Crystal & Symmetry & System & measured & Method & Remark & Result \\
\hline
copper iron chloride CuFeCl$_4$ & #12 & ultrathin sheet, 1L nanosheet & - & LDA & - & net spin moment 0.83 Bohr magnetons per atom \\
BaSrZrTiO$_6$ & #216 & - & - & PW91 & - & CBM effective mass 0.59 m_0 \\
Bi$_2$Sb$_2$Se$_3$TeS$_2$ & #6 & ultrathin sheet, 1L nanosheet & - & PBE+D3(BJ) & - & mean nearest-neighbor separation 2.813 angstrom; thickness between the outermost atoms 7.246 angstrom; length of lattice vector a 4.053 angstrom; unit-cell edge length b 7.013 angstrom \\
hexagonal TaSi$_2$ & - & (0001) face, slab thickness = 8.8 Å & TaSi2 (P6222): work function 4.71 eV (298 K) & vdW-DF-cx & - & work function 4.35 eV \\
intermetallic Cu$_3$Sn & #194 & (0001) face, slab thickness = 4.3 Å & - & r2SCAN+D3(BJ) & - & work function 4.43 eV \\
BaFe2PAs & I4mm & (100) surface, 7.7 Å film & - & PBEsol & doubtful & mean nearest-neighbor separation 2.397 angstrom; z$_{max}$ − z$_{min}$ of the slab's atomic positions 6.033 angstrom; minimum atomic pair distance r$_{min}$ 2.113 angstrom \\
tantalum molybdenum sulfide TaMoS$_4$ & #187 & neutral Ta vacancy, 24-atom simulation cell, +1% equibiaxial strain parallel to (0001) & - & PBE+D3(BJ) & - & average nearest-neighbor outward relaxation at the defect site 0.034 angstrom; largest displacement magnitude among host-lattice atoms 0.072 angstrom \\
K & Im-3m & (111) surface, 21.2 Å film & K (bcc, Im-3m): mean surface energy 0.149 J/m² & revPBE & - & γ$_{surf}$ 0.24 J m⁻² \\
In3Al2P3As2 & R3m & (11-20) surface, 8.3 Å film & - & PBE & - & electron affinity 3.93 eV \\
NaAlAsI & #69 & (010) biaxial strain ε$_∥$ = +1%, ordered-cell indexing & - & PBE & - & length of lattice vector a 6.981 angstrom; unit-cell edge length b 11.08 angstrom; unit cell dimension c 11.83 angstrom \\
tantalum niobium carbide TaNbC$_2$ & #166 & - & - & MACE-MPA-0 (machine-learned potential) & - & mean atomic volume 11.3 Å^3/atom \\
Pb$_2$CGe & #160 & - & - & PET-MAD-S 1.6 (machine-learned potential) & - & mean atomic volume 25.3 Å^3/atom \\